Computed values

| Crystal | Method | Energy from the start [eV] |
|---|---|---|
| Si: the Si(001) surface with 2 Sn and 2 H added, structure 74e291 | PBEsol | -2.81 |